Calculated properties

Within r2SCAN meta-GGA, AgGa3Al6 (Cmc2_1, #36) is found to have a nearest neighbours (Ag–Al) of 2.62 Å, a nearest neighbours (Ga–Al) of 2.64 Å and a nearest neighbours (Al–Al) of 2.72 Å.
Pr2Ir3Ge5 (Ibam, #72) was studied in r2SCAN meta-GGA, where its nearest neighbours (Ir–Ge) equals 2.42 Å and its nearest neighbours (Pr–Ge) equals 3.01 Å.
Within r2SCAN meta-GGA, MnPd9Pt2 (P4/mmm, #123) is found to have a nearest neighbours (Mn–Pd) of 2.75 Å, a nearest neighbours (Pd–Pd) of 2.75 Å and a nearest neighbours (Pd–Pt) of 2.75 Å.
CaBiIn2O6 (R3, #146) was studied in r2SCAN meta-GGA, where its nearest neighbours (In–O) equals 2.13 Å, its nearest neighbours (Bi–O) equals 2.26 Å and its nearest neighbours (Ca–O) equals 2.32 Å.
Within r2SCAN meta-GGA, GdY2Pd3In3 (Amm2, #38) is found to have a nearest neighbours (Pd–In) of 2.76 Å, a nearest neighbours (Gd–Pd) of 3.02 Å and a nearest neighbours (Y–Pd) of 3.02 Å.
K4AuBr3 (Cmmm, #65) was studied in r2SCAN+rVV10, where its nearest neighbours (K–Br) equals 3.26 Å and its nearest neighbours (K–Au) equals 3.29 Å.
Tl2OsCl4F2 (C2/m, #12) was studied in r2SCAN+rVV10, where its nearest neighbours (Os–F) equals 1.91 Å, its nearest neighbours (Os–Cl) equals 2.35 Å and its nearest neighbours (Tl–F) equals 2.91 Å.
Rb2RuCl4F2 (C2/m) was studied in r2SCAN+rVV10, where its nearest neighbours (Ru–F) equals 1.89 Å, its nearest neighbours (Ru–Cl) equals 2.35 Å and its nearest neighbours (Rb–F) equals 2.98 Å.
Within r2SCAN meta-GGA, Hg2As2O7 (P-1) is found to have a nearest neighbours (As–O) of 1.65 Å and a nearest neighbours (Hg–O) of 2.14 Å.
Within r2SCAN meta-GGA, Sr2InN2 (Cmce, #64) is found to have a nearest neighbours (In–N) of 2.09 Å and a nearest neighbours (Sr–N) of 2.58 Å.
Within r2SCAN meta-GGA, AgMnOTe (P4/nmm, #129) is found to have a nearest neighbours (Mn–O) of 2.03 Å and a nearest neighbours (Ag–Te) of 2.83 Å.
Within r2SCAN meta-GGA, Dy5NiPb3 (P63/mcm) is found to have a nearest neighbours (Dy–Ni) of 2.73 Å and a nearest neighbours (Dy–Pb) of 3.17 Å.